DFT results

crystal & system & method & remark & Bader charge on the reacting O atom in the transition state [e] & Bader charge on the reacting H atom in the transition state [e] & Bader charge on the reacting Ge atom in the transition state [e] & Bader charge on the reacting Cl atom in the transition state [e] \\
\hline
low-cristobalite SiO2(101) carrying 4.9 single (Q³) SiOH groups per 100 Å² & reaction O-H* + GeCl4 → O-GeCl3* + HCl (first ligand exchange), simulation cell of area 1.63 nm² & r²SCAN+rVV10 & charges from the smooth valence density & -1.45 & 0.69 & 2.02 & -0.65 \\